DFT results

- HfZr2S6 (P-3m1), (10-10) surface, 8.1 Å film: rVV10 (remark: doubtful: it includes the strain energy of another functional's geometry) surface energy 0.33 J/m²
- thenardite (sodium sulphate) (Fddd, no. 70), (001) slab, 15.4 Å thick film: WC (remark: doubtful: it includes the strain energy of another functional's geometry) surface energy 0.37 J/m²